DFT results

Q: What does HSE06 give for orthorhombic TiNi [Pnma, #62]?
A: The N(E) within ~0.2 eV of EF is 0.304 states/eV per atom.

Q: What does r2SCAN+SOC give for rhombohedral CuPd2Co3Se8 [R3m, #160]?
A: The N(E) within ~0.4 eV of EF is 0.415 states/eV per atom.

Task: estimate the rev-vdW-DF2 result for Cl substituting for Se (site 4 of 6) in Pt5Se6Te4 [P3m1] (1 in 18) (remark: doubtful: it includes the strain energy of another functional's geometry).
Answer: substitutional energy 0.13 eV

Q: What does PBEsol give for tetragonal CuPdCs2Cl6 [I4/mmm, #139]?
A: The N(E) within ~0.4 eV of EF is 0.216 states/eV per atom.

Q: What does r2SCAN give for Zn substituting for Sn (5-fold site) in orthorhombic Sn3AuPt4Ca2 [C222, #21] (1 in 9)?
A: The unit cell dimension a is 5.889 Å, the b lattice parameter is 5.904 Å, the unit-cell parameter c is 12.08 Å, the ⟨dNN⟩ (dopant site, 5-fold coordination) is 2.560 Å and the relative change in mean atomic volume is -1.069 %.

Task: estimate the DD-r2SCANH result for monoclinic zirconium molybdate [C2/m, #12].
Answer: computed largest energy gap near the Fermi level 5.241 eV and computed occupied-unoccupied gap 5.241 eV

Task: estimate the HSE06 result for Si substituting for Ga (site 1 of 3) in a sheet of ordered In0.25Ga0.75Se (16.7% Si).
Answer: computed largest energy gap near the Fermi level 1.642 eV and computed occupied-unoccupied gap 0.000 eV

Task: estimate the MS-PBEl result for neutral antisite Zr on the Sc sublattice in hexagonal Zr2Hf3Sc [P-62m, #189] (48-atom cell, from the pure elements) (remark: doubtful: it includes the strain energy of another functional's geometry).
Answer: defect formation enthalpy ΔHf 0.07 eV

Task: estimate the PBEsol result for the (100) surface plane of tetragonal AlFeMn [I4mm, #107] (9.3 Å film) (remark: doubtful).
Answer: N(E) within ~0.2 eV of EF 0.976 states/eV per atom, DOS spin polarization near EF 3.38 % and highest spin magnetic moment among all atomic sites 3.098 μB

Task: estimate the r2SCAN+rVV10 result for neutral antisite Ni on the Al sublattice (next to 9 Al and 3 Ni) in monoclinic Al2CuNi [Cm, #8] (36-atom cell).
Answer: N(E) within ~0.4 eV of EF 0.529 states/eV per atom

Task: estimate the HSE06 result for the (100) surface of La2SnO [P4/nmm] (9.4 Å film).
Answer: WF 2.61 eV

Q: What does r2SCAN give for Lu substituting for Mg in orthorhombic magnesium silicon nitride (1 in 8)?
A: The M_tot per cell is 1 μB and the highest spin magnetic moment among all atomic sites is 0.153 μB.